First-principles data

indium-doped ZnSe (F-43m) with a dopant concentration of 6.9×10²⁰ atoms/cm³ (3.12% of the zinc replaced), periodic charge-neutral doping, pristine r2SCAN lattice constants, SOC not included; TASK on r2SCAN geometries (remark: not checked against measurements; its carriers are neither clearly free nor bound); mean energy of the minority-spin In s level in the conduction band (above the valence band edge): 3.42 eV; bottom of the minority-spin In s level in the conduction band (above the valence band edge): 3.28 eV; top of the minority-spin In s level in the conduction band (above the valence band edge): 3.57 eV; filling of the minority-spin In s level in the conduction band: 0.0 %; share on In of the minority-spin In s level in the conduction band: 40 %